{"formula": "wurtzite-type ZnO containing Zr at 2.08% of cation sites and charge-balancing cation vacancies at 2.08% of cation sites", "case": "zero stress, one Zn46ZrO48 special quasirandom structure (SQS)", "xc": "r²SCAN+rVV10", "mean Z*⊥(Zn), perpendicular to c [e]": 2.09, "average Born effective charge of Zn, ∥ c [e]": 2.13, "mean Z*⊥(Zr), perpendicular to c [e]": 4.17, "average Born effective charge of Zr, ∥ c [e]": 5.07, "mean Z*⊥(O), perpendicular to c [e]": -2.09, "average Born effective charge of O, ∥ c [e]": -2.15}
{"formula": "wurtzite-type Zn0.67Mg0.33O containing La at 4.17% of cation sites and charge-balancing cation vacancies at 2.08% of cation sites", "case": "zero stress, one Zn29Mg16La2O48 special quasirandom structure (SQS)", "xc": "r²SCAN+rVV10", "mean Z*⊥(Zn), perpendicular to c [e]": 2.02, "average Born effective charge of Zn, ∥ c [e]": 2.05, "mean Z*⊥(Mg), perpendicular to c [e]": 1.89, "average Born effective charge of Mg, ∥ c [e]": 1.99, "mean Z*⊥(La), perpendicular to c [e]": 3.82, "average Born effective charge of La, ∥ c [e]": 4.04}